Formula & System & Functional & Calculated E_gap [eV] \\
\hline
PtSSe & free-standing 2D crystal, ε_biax = +1.2% in plane & HSE06@PBE & 2.17 \\